First-principles data

* intermetallic ScRu2Bi (Fm-3m): DFT (r2SCAN) real relative permittivity (n² − k²) at 633 nm 15, imaginary part of the dielectric constant at a wavelength of 633 nm 31
* CaBi4 (C2/c): r²SCAN+rVV10 real relative permittivity (n² − k²) at 633 nm -6.2, imaginary part of the dielectric constant at a wavelength of 633 nm 30
* fluorite-type LaH2 (Fm-3m): DFT (r2SCAN) real relative permittivity (n² − k²) at 633 nm 3.9, imaginary part of the dielectric constant at a wavelength of 633 nm 11
* Sc8C2N3 (C2/m): DFT (r2SCAN) real relative permittivity (n² − k²) at 633 nm 6.4, imaginary part of the dielectric constant at a wavelength of 633 nm 12
* Pt5As2 (platinum arsenide) (C2/c): DFT (r2SCAN) real relative permittivity (n² − k²) at 633 nm 0.31, imaginary part of the dielectric constant at a wavelength of 633 nm 24
* intermetallic MgGa9Al2 (P6/mmm): DFT (r2SCAN) real relative permittivity (n² − k²) at 633 nm -56, imaginary part of the dielectric constant at a wavelength of 633 nm 16
* Sr2CaLaS4 (P2/m): r²SCAN+rVV10 real relative permittivity (n² − k²) at 633 nm 2.1, imaginary part of the dielectric constant at a wavelength of 633 nm 0.93
* Mg2Co3P (magnesium cobalt phosphide) (R-3m): DFT (r2SCAN) real relative permittivity (n² − k²) at 633 nm -8.5, imaginary part of the dielectric constant at a wavelength of 633 nm 23
* La2Pd3Ge5 (lanthanum palladium germanide) (Ibam): DFT (r2SCAN) real relative permittivity (n² − k²) at 633 nm -1.2, imaginary part of the dielectric constant at a wavelength of 633 nm 18
* intermetallic ScMgAl (P6_3/mmc): DFT (r2SCAN) real relative permittivity (n² − k²) at 633 nm -1.9, imaginary part of the dielectric constant at a wavelength of 633 nm 14
* intermetallic Mg2Pd4SnBi (R-3m): DFT (r2SCAN) real relative permittivity (n² − k²) at 633 nm -0.64, imaginary part of the dielectric constant at a wavelength of 633 nm 11
* Sr2InBiAs (strontium indium bismuth arsenide) (P2_1/m): r²SCAN+rVV10 real relative permittivity (n² − k²) at 633 nm 3.0, imaginary part of the dielectric constant at a wavelength of 633 nm 7.6
* YZnSi (yttrium zinc silicide) (P6_3/mmc): DFT (r2SCAN) real relative permittivity (n² − k²) at 633 nm 7.3, imaginary part of the dielectric constant at a wavelength of 633 nm 17
* intermetallic Ho2Zn17 (R-3m): DFT (r2SCAN) real relative permittivity (n² − k²) at 633 nm -0.58, imaginary part of the dielectric constant at a wavelength of 633 nm 28
* intermetallic La2NiAu (Pmc2_1): DFT (r2SCAN) real relative permittivity (n² − k²) at 633 nm -6.6, imaginary part of the dielectric constant at a wavelength of 633 nm 19
* RhNb3S6 (rhodium niobium sulfide) (P6_322): DFT (r2SCAN) real relative permittivity (n² − k²) at 633 nm 6.9, imaginary part of the dielectric constant at a wavelength of 633 nm 9.8
* LaBiSb (Cmce): r²SCAN+rVV10 real relative permittivity (n² − k²) at 633 nm 2.0, imaginary part of the dielectric constant at a wavelength of 633 nm 12
* Pd2Pt3Sb2 (C2/m): DFT (r2SCAN) real relative permittivity (n² − k²) at 633 nm -4.9, imaginary part of the dielectric constant at a wavelength of 633 nm 18
* BaTeSe2 (C222): r²SCAN+rVV10 real relative permittivity (n² − k²) at 633 nm -0.25, imaginary part of the dielectric constant at a wavelength of 633 nm 7.5
* Sr2AgZn3Si4 (strontium silver zinc silicide) (P-4m2): DFT (r2SCAN) real relative permittivity (n² − k²) at 633 nm 6.2, imaginary part of the dielectric constant at a wavelength of 633 nm 15
* La2Rh3ZnP4 (lanthanum rhodium zinc phosphide) (P-4m2): DFT (r2SCAN) real relative permittivity (n² − k²) at 633 nm 3.0, imaginary part of the dielectric constant at a wavelength of 633 nm 13
* Cs2AuZnO (P21/m): r²SCAN+rVV10 real relative permittivity (n² − k²) at 633 nm 4.6, imaginary part of the dielectric constant at a wavelength of 633 nm 1.4
* Y6Sb2PTe3 (C2/m): r²SCAN+rVV10 real relative permittivity (n² − k²) at 633 nm 6.5, imaginary part of the dielectric constant at a wavelength of 633 nm 5.0
* V4NiRu5 (P4/mmm): DFT (r2SCAN) real relative permittivity (n² − k²) at 633 nm 7.8, imaginary part of the dielectric constant at a wavelength of 633 nm 41